Simulation summary

crystal	system	functional	remark	result
a shorted capacitor of polar (Pca21) Hf0.5Zr0.5O2 (111) between Ru(0001) electrodes	6 cation planes thick, ordered alloy, hcp Ru strained to fit the film, abrupt single-domain model, polarization counted from cubic fluorite, with V in place of all the outermost cations and 1/2 O added for each outermost cation at its top interface, polarized away from the top interface	LDA on r²SCAN+rVV10 geometries	not checked against measurements; sensitive to spin	out-of-plane electric field in the film (negative if it opposes the polarization) -0.3 MV/cm
short-circuited TaN(111)/Hf0.5Zr0.5O2(001)/TaN(111) capacitor with a polar Pca2_1 film and Ta-terminated electrodes	8 cation planes thick, ordered alloy, rock-salt TaN strained to fit the film, abrupt single-domain model, polarization counted from cubic fluorite, with 1/2 O removed for each outermost cation at its top interface, polarized away from the top interface	PBEsol on r²SCAN+rVV10 geometries	not checked against measurements; an electrode reconstructed	out-of-plane electric field in the film (negative if it opposes the polarization) 2.9 MV/cm
a shorted capacitor of polar (Pca21) HfO2 (001) between Ti-ended TiN(111) electrodes	8 cation planes thick, rock-salt TiN strained to fit the film, abrupt single-domain model, polarization counted from cubic fluorite, with 1 O added for each outermost cation at its top interface, polarized away from the top interface	LDA on r²SCAN+rVV10 geometries	not checked against measurements	out-of-plane electric field in the film (negative if it opposes the polarization) -1.3 MV/cm
TiB2(0001)/w-Zn0.67Mg0.33O(0001)/TiB2(0001) junction in short circuit with B termination of both electrodes	8 cation planes thick, ordered alloy with zigzag chains of the rarer cation, AlB2-type TiB2 strained to fit the film, abrupt single-domain model	LDA on r²SCAN+rVV10 geometries	not checked against measurements; the electrode is strained by up to 7.3%; an electrode reconstructed; carriers spilled into the film in r2SCAN+rVV10, so barriers and fields reflect a pinned band edge, not the interface	out-of-plane electric field in the film (negative if it opposes the polarization) 11.3 MV/cm
ZrN/ZnO/ZrN stack in short circuit ((0001)-oriented wurtzite film, N-terminated (111) electrodes)	8 cation planes thick, rock-salt ZrN strained to fit the film, abrupt single-domain model	LDA on r²SCAN+rVV10 geometries	not checked against measurements; carriers spilled into the film in r2SCAN+rVV10, so barriers and fields reflect a pinned band edge, not the interface	out-of-plane electric field in the film (negative if it opposes the polarization) -6.6 MV/cm
short-circuited metal-insulator-metal stack (metal: Mo(110), insulator: wurtzite Al0.67Sc0.33N(0001))	8 cation planes thick, ordered alloy with zigzag chains of the rarer cation, bcc Mo strained to fit the film, abrupt single-domain model, with Sc in place of all the outermost cations at its top interface, polarized toward the top interface	LDA on r²SCAN+rVV10 geometries	not checked against measurements	out-of-plane electric field in the film (negative if it opposes the polarization) 6.3 MV/cm
MFM capacitor at 0 V (ferroelectric: Pca21 Hf0.5Zr0.5O2 (001), both electrodes: Nb (001))	8 cation planes thick, ordered alloy, bcc Nb strained to fit the film, abrupt single-domain model, polarization counted from cubic fluorite	TASK on r²SCAN+rVV10 geometries	not checked against measurements	out-of-plane electric field in the film (negative if it opposes the polarization) -2.0 MV/cm
m-phase (P21/c) Hf0.5Zr0.5O2(001) capacitor with Rh(110) top and bottom electrodes shorted together	8 cation planes thick, ordered alloy, clamped to the polar phase's lattice, twofold axis a along the polar phase's long axis, fcc Rh strained to fit the film, abrupt single-domain model	LDA on r²SCAN+rVV10 geometries	not checked against measurements	out-of-plane electric field in the film (magnitude) 0.2 MV/cm
short-circuited Ag/PbTiO3/Ag heterostructure (tetragonal P4mm film, all layers (001)-oriented)	16 cation planes thick, ending in TiO2 below and PbO above, fcc Ag strained to fit the film, abrupt single-domain model, polarized toward the top interface	TASK on r²SCAN+rVV10 geometries	not checked against measurements; the electrode is strained by up to 5.0%; sensitive to the k-mesh; a band edge is near the Fermi level in r2SCAN+rVV10, so carriers may spill into the film	out-of-plane electric field in the film (negative if it opposes the polarization) -3.6 MV/cm
short-circuited RuAl(110)/Hf0.5Zr0.5O2(001)/RuAl(110) capacitor with a ferroelectric Pca2_1 film	8 cation planes thick, ordered alloy, CsCl-type RuAl strained to fit the film, abrupt single-domain model, polarization counted from cubic fluorite, with 1 O added for each outermost cation at its top interface, polarized away from the top interface	LDA on r²SCAN+rVV10 geometries	not checked against measurements; an electrode reconstructed	out-of-plane electric field in the film (negative if it opposes the polarization) 0.4 MV/cm
short-circuited HfN(111)/Hf0.5Zr0.5O2(001)/HfN(111) capacitor with a polar Pca2_1 film and Hf-terminated electrodes	8 cation planes thick, ordered alloy, rock-salt HfN strained to fit the film, abrupt single-domain model, polarization counted from cubic fluorite	r²SCAN+rVV10	not checked against measurements; the electrode is strained by up to 5.3%; the film became distorted at an interface	out-of-plane electric field in the film (negative if it opposes the polarization) -3.0 MV/cm
short-circuited TiN(111)/Hf0.5Zr0.5O2(001)/TiN(111) capacitor with a polar Pca2_1 film and Ti-terminated electrodes	8 cation planes thick, ordered alloy, rock-salt TiN strained to fit the film, abrupt single-domain model, polarization counted from cubic fluorite, with W in place of all the outermost cations and 1 O added for each outermost cation at its top interface, polarized toward the top interface	PBEsol on r²SCAN+rVV10 geometries	not checked against measurements; sensitive to spin	out-of-plane electric field in the film (negative if it opposes the polarization) 6.6 MV/cm